Calculated properties

gaseous FSO3H (name: fluorosulfonic acid) was studied in G0W0@ωB97X-D3(BJ)//ωB97X-D3(BJ) (remark: not checked against measurements), where its binding energy of occupied level 10 counted down from the HOMO, degenerate levels counted once equals 21.4 eV, its binding energy of occupied level 11 counted down from the HOMO, degenerate levels counted once equals 23.6 eV, its binding energy of occupied level 12 counted down from the HOMO, degenerate levels counted once equals 33.2 eV, its binding energy of occupied level 13 counted down from the HOMO, degenerate levels counted once equals 34.1 eV, its binding energy of occupied level 14 counted down from the HOMO, degenerate levels counted once equals 36.3 eV and its binding energy of occupied level 15 counted down from the HOMO, degenerate levels counted once equals 40.4 eV.

gaseous BH3(PMe3) (name: trihydrido(trimethylphosphine)boron) was studied in G0W0@ωB97X-D3(BJ)//ωB97X-D3(BJ) (remark: not checked against measurements), where its binding energy of occupied level 10 counted down from the HOMO, degenerate levels counted once equals 23.2 eV and its binding energy of occupied level 11 counted down from the HOMO, degenerate levels counted once equals 25.1 eV.